Computed values

orthorhombic Sc6Y3GaN10 [Amm2] was studied in PBEsol (remark: doubtful: the cell and its end members may not have kept one structure), where its alloy formation enthalpy from the I4/mmm parent compounds Sc3Ga2N5 and Sc3Y2N5 equals 35.2 meV per atom. Within r2SCAN, the (010) surface plane of monoclinic NiAg2Cu2Al5 [Cm] (8.2-Å-thick slab) is found to have a WF of 4.70 eV.